parallel bilayer of Bi2Se3 in AbCaB AbCaB stacking, sites lettered from the bottom, anions in capitals | r2SCAN+rVV10 (remark: not checked against measurements) | energy relative to AbCaB CaBcA stacking: 20.16 meV per unit cell